Simulation summary

## ScAgS2 (P-3m1), element: Ag
r2SCAN+rVV10 results
lowest frequency by r2SCAN with dispersion forces among the optical phonons at the zone's centre and the waves that double the cell: 33 cm⁻¹

## In2CuNaTe4 (I-42m), element: Cu
r2SCAN+rVV10 results
lowest frequency by r2SCAN with dispersion forces among the optical phonons at the zone's centre and the waves that double the cell: 26 cm⁻¹

## AgYS2 (P-3m1), element: Ag
r2SCAN+rVV10 results
lowest frequency by r2SCAN with dispersion forces among the optical phonons at the zone's centre and the waves that double the cell: 19 cm⁻¹